Computed values

In the lab, unstrained MgTe (β, wurtzite, P63mc) shows a band gap of 3.49 eV (direct). We ran DFT (r2SCAN) on wurtzite magnesium telluride (P63mc) (-4.5% (0001) biaxial strain) and found that its calculated band gap is 3.04 eV.
When GeSnCSe (R3m) (under 2 GPa) is calculated with SCAN, the calculated band gap is 0.00 eV.